compound, functional, remark, valence offset (film less substrate) [eV], conduction offset (film less substrate) [eV]
ZnTe(110)/InGaSb2(112) [zincblende (110)] heterojunction, r2SCAN+rVV10 with dielectric-dependent hybrid r2SCAN band edges, not checked against measurements, -0.89, 1.35